First-principles data

P2 Sr1 Zn2 [P3̄m1] / the Wannier-Mott model (on r²SCAN's masses and permittivity) / calculated electron–hole binding energy counted in the optical gap E_opt 0.02 eV
Al2 Rb2 S1 Se3 [P1] / the Wannier-Mott model (on r²SCAN's masses and permittivity) / calculated electron–hole binding energy counted in the optical gap E_opt 0.27 eV
wurtzite magnesium selenide [P6₃mc] / the Wannier-Mott model (on r²SCAN's masses and permittivity) / calculated electron–hole binding energy counted in the optical gap E_opt 0.12 eV
Al1 As2 Na3 [Ibam] / the Wannier-Mott model (on r²SCAN's masses and permittivity) / calculated electron–hole binding energy counted in the optical gap E_opt 0.04 eV
K1 Na2 P1 [Fm3̄m] / the Wannier-Mott model (on r²SCAN's masses and permittivity) / calculated electron–hole binding energy counted in the optical gap E_opt 0.05 eV
Cl7 Cs1 Na2 Pb2 [P4/mmm] / the Wannier-Mott model (on r²SCAN's masses and permittivity) (remark: by the Wannier-Mott model) / calculated electron–hole binding energy counted in the optical gap E_opt 0.14 eV